Calculated properties

ZrReSi [P-62m], (10-10) surface, 18.0 Å film
functional: PBEsol
surface energy: 3.01 J/m2